Calculated properties

DFT-r2SCAN gives Mo4 Pd1 Ti5 (P4/mmm, tetragonal) a permittivity at 633 nm (ε1) of -4.6 and a permittivity at 633 nm (ε2) of 19.